Simulation summary

1. monoclinic Ag2Cr2USe6 (C2/m): r²SCAN absolute local spin moment on Cr including SOC 3.09 Bohr magnetons, absolute local spin moment on U including SOC 1.77 Bohr magnetons, total spin magnetic moment with spin-orbit coupling 7.91 μB per formula unit
2. orthorhombic K2AuBr2Cl2 (Fmmm): r2SCAN+rVV10 absolute local spin moment on Au including SOC 0.36 Bohr magnetons